First-principles data

compound	symmetry	system	method	ΘD (elastic) [K]
BaMg2SbBi	P3m1	-	PBEsol	221.3
MgCdAs4	F222	superlattice with a 1 + 1 repeat	PET-OMat-S (machine-learned potential)	200.9